Simulation summary

TaZrSi in #189 by SevenNet-l3i5 (machine-learned potential) (remark: without LO-TO splitting) → highest-frequency Γ mode without LO–TO splitting 411 cm⁻¹